{"compound": "2H-AlN", "system": "N_i–Ge_Al pair, lowest-energy configuration for each charge state", "method": "DD-r2SCAN", "remark": "not checked against measurements", "V_rel (q = +1, E_F = VBM) [Å³]": 11.6, "ΔV_rel (q = +1, E_F = E_C) [Å³]": 18.6, "gradient of formation energy against tensile biaxial strain, (001) plane, charge +1, p-type limit (E_F at VBM) [meV/%]": -223, "strain sensitivity of the defect formation energy under [100] uniaxial tensile stress, signed minimum over orientations (q = +1, Fermi level at VBM) [meV/%]": -113, "strain coefficient of the formation energy (tension positive) for uniaxial loading along [100] with free lateral relaxation, most positive over orientations, charge +1, Fermi level at E_V [meV/%]": -12}